{"formula": "ScMn₂H₄", "sg": "#88", "xc": "r2SCAN", "mass density [g cm⁻³]": 4.39, "E_hull (compound itself excluded from the hull) [meV per atom]": 81, "crystal binding energy relative to isolated atoms [eV atom⁻¹]": 3.11, "electronic density of states at the Fermi level N(E_F) [per eV per atom]": 0.27}
{"formula": "silver aluminum disulfide", "sg": "#166", "xc": "r2SCAN+rVV10", "net magnetization [μB/atom]": 0.00}